RPBE ΔSCF on r2SCAN+rVV10 geometries run on bare Mo(110) surface, surface Mo atom (bonded to 10 Mo, and to 2 Cl of the adsorbate; 0.1 Å above the adsorbate-free surface's top heavy atom) beside reacted GaCl3 (split into Ga (on Mo) and 3 × Cl (on Mo)), surface coverage 0.89 nm⁻² (remark: its lab check passed, but had no case like this; other products may be lower) finished: Mo 3d5/2 core-level binding energy relative to EF (calibrated against one experimental peak) = 227.83 eV, Mo 3d5/2 binding energy shift relative to the substrate peak = -0.07 eV
optB88-vdW//rev-vdW-DF2 run on reaction Rh(acac)(cod)(g) → Rh(s) + 29/4 C(s) + CO2(g) + 19/4 CH4(g), acac: acetylacetonate, cod: 1,5-cyclooctadiene (remark: this method missed its lab check, putting depositions too far uphill) finished: reaction energy (electronic) = -4.48 eV, reaction Gibbs energy at 200 °C with all gaseous species at partial pressures of 1 bar = -7.93 eV, reaction Gibbs energy at 300 °C with all gaseous species at partial pressures of 1 bar = -8.57 eV, reaction Gibbs energy at 400 °C with all gaseous species at partial pressures of 1 bar = -9.19 eV
r2SCAN on HSE06 geometries run on β-Ga2O3 (space group C2/m), interstitial N, charge +1, spin 1, about Cs symmetry, nucleus: O with 4 Ga at 1.89 to 2.10 Å, 2.81 Å from the atom with the most spin, mean of 2 alike (remark: in a test radical the isotropic part was over 25% off the all-electron value) finished: ¹⁷O isotropic hyperfine coupling constant = -5.83 MHz, uniaxial hyperfine constant b of the oxygen-17 nucleus (A∥ = a + 2b) = -2.54 MHz
PBE0-D3(BJ)//ωB97X-D3(BJ) run on gas-phase dissociation (SiMe2OMe)2O → CH3Si(O)(CH3)OCH3 + SiMe2(OMe), parent molecule: 1,3-dimethoxytetramethyldisiloxane (remark: not checked against measurements) finished: bond strength (BDE, 0 K) = 5.78 eV
optB88-vdW//rev-vdW-DF2 run on elementary step CH3NHCH2CH2* → CH3NHCH2CH* + H* at the Ni/Si-terminated (111) surface of NiSi (remark: the same calculation in rev-vdW-DF2 missed its lab check) finished: forward barrier Ea,fwd, referenced to the adsorbed reactant = 1.69 eV
ωB97M-V//ωB97X-D3(BJ) run on gaseous InS, name: indium monosulfide finished: S 3p character of the vertically ionized orbital = 87 %, In 5p character of the vertically ionized orbital = 11 %, r_rms of the orbital vacated on vertical ionisation = 1.4 Å
RPBE//rev-vdW-DF2 run on CH3CH2CH2CH* dissociation to CH3CH2CH2C* + H* at the (0001) surface of cobalt (remark: not checked against measurements) finished: energy change of the surface reaction, each species adsorbed on its own = -0.49 eV
r2SCAN+rVV10 run on hydroxylated monoclinic HfO2 (-111) facet with 2.3 terminal OH and 2.3 μ-OH groups per nm², C atom (bonded to 3 F and C; one of 2 alike) of intact adsorbed hexafluoroacetylacetone (enol), surface coverage 0.76 nm⁻² (remark: at best metastable, as a reacted form is lower; a bond of the surface opens) finished: shortest C–F bond = 1.33 Å, maximum C–F bond length = 1.35 Å, r(C-C) = 1.56 Å, height relative to the topmost heavy atom of the surface before adsorption = 1.5 Å
CCSD(T) with measured sublimation enthalpies and rev-vdW-DF2's formation energy of the solid run on reaction MoCl4(gas) + 12 SiHCl3(gas) ⟶ MoSi2(solid) + 10 SiCl4(gas) + 6 H2(gas) finished: ΔH_rxn(298 K) = -5.29 eV
a collision-limit estimate on CCSD(T)//PBE0-D3(BJ) run on gas-phase reaction ReO3(OMe) → ReO3 + OMe (remark: not checked against measurements) finished: maximum possible log10 k∞ at 200 °C, k∞ in s⁻¹ = -25.5, maximum possible log10 k∞ at 300 °C, k∞ in s⁻¹ = -17.8, maximum possible log10 k∞ at 400 °C, k∞ in s⁻¹ = -12.4
optB88-vdW//rev-vdW-DF2 run on CH3CH2NHCH3 adsorbed on Ru(10-15) (remark: the same calculation in rev-vdW-DF2 missed its lab check) finished: adsorption energy E_ads (negative = bound) = -1.78 eV, E_form (ref. CH4(g), NH3(g), H2(g)) = 0.65 eV
r2SCAN+rVV10 run on one Pt atom on free-standing pristine monolayer 1H-MoS2, where it lands finished: Pt Bader charge = 0.09 e, atomic moment of platinum by Hirshfeld analysis = 0.00 μ_B, spin moment of the whole cell (N↑ − N↓) = 0 μ_B, shortest Pt–S distance d_min = 2.28 Å, shortest Pt–Mo distance d_min = 2.71 Å
RPBE//rev-vdW-DF2 run on PH3 on the silicon-terminated PtSi(011) surface, Miller index referred to axes b < a < c (remark: the same calculation in rev-vdW-DF2 missed its lab check on binding energies) finished: adsorption free energy in the harmonic approximation at 200 °C and 10 Pa = 0.84 eV, adsorption free energy in the harmonic approximation at 300 °C and 10 Pa = 1.06 eV, adsorption free energy in the harmonic approximation at 400 °C and 10 Pa = 1.28 eV
RPBE//r2SCAN+rVV10 run on Si(110) with H termination away from the reaction site, reaction SiH2Cl2(g) → SiHCl2* + H* (dissociative adsorption) at two top atoms that surface each other across a trough (bare Si and bare Si), in-plane supercell area 1.25 nm² (remark: r2SCAN+rVV10 missed its lab check on barriers; a barrierless path may exist) finished: activation barrier relative to the adsorbed state = 0.20 eV, relative energy of the transition state (zero = separated reactants) = 0.42 eV, activation energy of the reverse reaction = 2.07 eV, maximum uphill energy along the reaction pathway, from any state to any later one = 0.42 eV
scalar-relativistic r2SCAN run on isolated system of one neutral phosphorus atom and one neutral bismuth atom, lowest-lying state found, unrestricted orbitals finished: expectation value of S² at a separation of 0.3 Å = 2.00, expectation value of S² at a separation of 0.35 Å = 2.00, expectation value of S² at a separation of 0.4 Å = 2.01, expectation value of S² at a separation of 0.45 Å = 6.01, expectation value of S² at a separation of 0.5 Å = 2.26, expectation value of S² at a separation of 0.6 Å = 2.01
LDA run on zinc blende ZnO with Cd on 50% of the cation sites, stress-free, one quasi-random Zn24Cd24O48 cell (remark: the same calculation in HSE06 missed its lab check) finished: calculated energy gap (counting any defect levels) = 0.00 eV
r2SCAN-D4/SMD//B3LYP-D4 run on aqueous reaction H3PO4 + Si(OH)3(OSi(OH)2(OSi(OH)3)) → Si(OH)2(OSi(OH)3)(OP(O)(OH)2) + Si(OH)4, non-ionized species at 1 mol·L⁻¹ in pure water, solvent not modeled explicitly (remark: checked against only a few measurements) finished: ΔG at 25 °C = 0.4 kJ mol⁻¹
r2SCAN on r2SCAN+rVV10 geometries run on a free-standing (010) film of 4 cation layers cut from polar orthorhombic (Pca21) Hf0.5Zr0.5O2, polar axis c, Hf and Zr in alternate planes, with 2 H2O taken up on each face per 27 Å² cell (remark: not checked against measurements; sensitive to the arrangement of H) finished: magnitude of the vacuum potential step across the slab = 0.00 eV
HSE06 run on oxygen vacancy in 1:1:2 amorphous In-Ga-Zn oxide (In:Ga:Zn cation ratio), S8 (162-atom structural model) (remark: a learned potential made the glass; not checked against measurements; corrected for the glass's own relaxation) finished: Em (long-range, from the deepest site), q = +2 = 1.18 eV
r²SCAN run on BN (space group F-43m, #216), P_i, q = +1 finished: on-site force constant of P along the softest direction = 35.9 eV/Å², on-site force constant of P along the intermediate principal axis = 45.0 eV/Å², P self-force constant along the stiffest principal axis = 49.3 eV/Å²
HSE06 run on α-Al2O3 (space group R-3c, #167), C_i, net magnetization 1 μB (q = -1), 0 μB (q = -2) (remark: such energies were too low in their lab check) finished: vertical emission energy for radiative electron capture at charge state -1 = 0.65 eV, vertical excitation energy from the defect level to the CBM, initial charge state -2 = 4.33 eV, vertical optical emission energy, defect to valence band, charge -2 before capture = 3.79 eV, vertical absorption energy for exciting a valence band electron to the defect at charge -1 = 7.46 eV
r2SCAN with a full core hole run on amorphous phase of In-Ga-Zn-O with 1:3:6 cation stoichiometry, O atom (of a hydroxyl; neighbours Zn at 1.94 Å (which has 3 O), Zn at 2.01 Å (4 O), Zn at 2.15 Å (4 O); H at 0.994 Å; 0.99 Å from the defect) at interstitial H (charge +1; as a hydroxyl; nearest metals Zn at 2.4 Å, Zn at 2.5 Å, Zn at 2.5 Å, Zn at 2.6 Å and Ga at 2.8 Å) (remark: such values missed their lab check; a learned potential made the glass) finished: defect-induced shift of the same atom's O K-edge onset = 2.19 eV, O K-edge XAS spectral centroid relative to that of the same atom in the absence of the defect = 1.01 eV
r²SCAN run on a-InGaZnO4 at a low density of 5.24 g/cm³, O atom (bonded to 2 In and 2 Zn; 3.12 Å from the defect) at interstitial H (charge -1; as a hydroxyl; nearest metals Zn at 2.5 Å, Ga at 2.7 Å, In at 2.9 Å, Ga at 3.3 Å and Ga at 3.6 Å) (remark: such values missed their lab check; a learned potential made the glass; metals trap two of the electrons, and in HSE06 such forms are almost never as stable as charge +1; includes a lasting rearrangement of the glass) finished: electric quadrupole coupling constant C_Q of the O-17 nucleus = 2.19 MHz, quadrupolar asymmetry = 0.63
LDA run on Pca2₁ ZrO2 with an uncompensated oxygen-vacancy concentration of 3.12% of the O sublattice, single-domain (111)-oriented film, -2% biaxial strain, Zr32O62 supercell, axis 1 along the long axis, axis 3 along the polarization referenced to fluorite (remark: not checked against measurements) finished: piezoelectric stress coefficient e33 = -2.94 C/m2, piezoelectric stress coefficient e31 = -0.97 C/m2, piezoelectric stress coefficient e32 = -1.90 C/m2, piezoelectric stress coefficient e15 = -0.11 C/m2, piezoelectric stress coefficient e24 = 0.77 C/m2